{"compound": "surface-hydroxylated m-HfO2(-111) (2.3 OH_t and 2.3 OH_br per nm²)", "system": "O atom (bonded to H and C, and to Hf of the surface; donating 2 H bonds to O) of intact adsorbed 2,2,6,6-tetramethyl-3,5-heptanedione (enol), at a coverage of 0.57/nm²", "method": "r2SCAN+rVV10", "remark": "at best metastable, as a reacted form is lower", "bond length O-H [Å]": 1.00, "bond length O-C [Å]": 1.33, "bond length O-Hf (to the surface) [Å]": 2.63, "shortest hydrogen-bond length from H to its acceptor (donated to O) [Å]": 1.73, "height above the adsorbate-free surface's top heavy atom [Å]": 0.7}
{"compound": "α-cristobalite SiO2 (101) with a trimethylsiloxy grafting density of 2.4 nm⁻² and a surface OH density of 2.4 nm⁻²", "system": "O atom (in a molecule with no bond to the surface; bonded to H and P; donating an H bond to O; one of 2 alike) of intact adsorbed BuPO3H2, at a coverage of 0.61/nm²", "method": "r2SCAN+rVV10", "remark": "one of several forms of this termination", "bond length O-H [Å]": 0.99, "bond length O-P [Å]": 1.58, "hydrogen-bond length from H to its acceptor (donated to O) [Å]": 1.71, "height above the adsorbate-free surface's top heavy atom [Å]": -1.0}
{"compound": "α-Al2O3(1-102) after hydroxylation, with 4.1 OH/nm² in terminal and 4.1 OH/nm² in bridging positions", "system": "surface O atom (bonded to H and Al, and to Al of the adsorbate; accepting an H bond from O; level with the adsorbate-free surface's top heavy atom) beside reacted AlMe3 (split into C2H6Al (on Al and O) and CH3 (on Al)), at a coverage of 0.82/nm²", "method": "r2SCAN+rVV10", "remark": "other products may be lower", "bond length O-H [Å]": 0.96, "bond length O-Al [Å]": 1.87, "bond length O-Al (to the adsorbate) [Å]": 1.87, "hydrogen-bond length from H to its acceptor (accepted from O) [Å]": 2.10}
{"compound": "clean bixbyite Y2O3(111) surface", "system": "O atom (bonded to H and C, and to Y of the surface) of intact adsorbed HCOOH, at a coverage of 0.52/nm²", "method": "r2SCAN+rVV10", "remark": "at best metastable, as a reacted form is lower", "bond length O-H [Å]": 0.96, "bond length O-C [Å]": 1.53, "bond length O-Y (to the surface) [Å]": 2.42, "height above the adsorbate-free surface's top heavy atom [Å]": 1.3}
{"compound": "hydroxyl-covered β-Ga2O3(010) slab with 5.8 terminal and 5.8 bridging OH per nm² of surface", "system": "surface O atom (bonded to H and Ga, and to Si of the adsorbate; donating an H bond to Cl; 0.2 Å below the adsorbate-free surface's top heavy atom) beside reacted SiMe3Cl (split into C3H9Si (on O) and Cl (on Ga)), at a coverage of 0.73/nm²", "method": "r2SCAN+rVV10", "remark": "other products may be lower", "bond length O-H [Å]": 0.98, "bond length O-Ga [Å]": 2.01, "bond length O-Si (to the adsorbate) [Å]": 1.72, "hydrogen-bond length from H to its acceptor (donated to Cl) [Å]": 2.21}
{"compound": "clean (10-10) surface of GaN", "system": "O atom (bonded to H and O, and to Ga of the surface) of intact adsorbed H2O2, at a coverage of 1.01/nm²", "method": "r2SCAN+rVV10", "remark": "at best metastable, as a reacted form is lower", "bond length O-H [Å]": 0.97, "bond length O-O [Å]": 1.47, "bond length O-Ga (to the surface) [Å]": 2.05, "height above the adsorbate-free surface's top heavy atom [Å]": 1.8}
{"compound": "(0001)-oriented wurtzite-phase ZnO, surface-hydroxylated to 5.6 bridging OH groups/nm²", "system": "surface O atom (bonded to H and Zn; accepting an H bond from O; 0.6 Å above the adsorbate-free surface's top heavy atom; one of 2 alike) beside intact adsorbed H2O2, at a coverage of 0.92/nm²", "method": "r2SCAN+rVV10", "remark": "the slab has an unscreened polarization field; at best metastable, as a reacted form is lower; a bond of the surface opens", "bond length O-H [Å]": 0.96, "bond length O-Zn [Å]": 1.95, "hydrogen-bond length from H to its acceptor (accepted from O) [Å]": 1.37}
{"compound": "non-crystalline Ta2O5 carrying 4.7 OH per nm² of surface", "system": "O atom (in C6H15O3Ti; bonded to H and Ti; accepting an H bond from O, donating an H bond to O) of the adsorbed product of the step O-Ti(OiPr)3* + H2O → O-Ti(OH)(OiPr)2* + iPrOH (earlier: Ti(OiPr)4 binds at O-H and loses OiPr as iPrOH), at a coverage of 0.79/nm²", "method": "r2SCAN+rVV10", "remark": "one small patch, and a learned potential made the glass; the surface is metastable, as it has a lower form; the product may have lower forms", "bond length O-H [Å]": 0.98, "bond length O-Ti [Å]": 1.83, "hydrogen-bond length from H to its acceptor (accepted from O) [Å]": 1.88, "hydrogen-bond length from H to its acceptor (donated to O) [Å]": 1.77, "height above the adsorbate-free surface's top heavy atom [Å]": -0.6}
{"compound": "fluorinated bixbyite In2O3(111), with 3.4 bridging F per nm²", "system": "surface O atom (bonded to H and 3 In; donating an H bond to O; 0.9 Å below the adsorbate-free surface's top heavy atom) beside reacted acetylacetone (enol) (split into C5H7O2 (on In) and H (on O)), coverage 0.56 per nm²", "method": "r2SCAN+rVV10", "remark": "other products may be lower", "bond length O-H [Å]": 0.98, "shortest bond length O-In [Å]": 2.18, "longest bond length O-In [Å]": 2.37, "hydrogen-bond length from H to its acceptor (donated to O) [Å]": 1.86}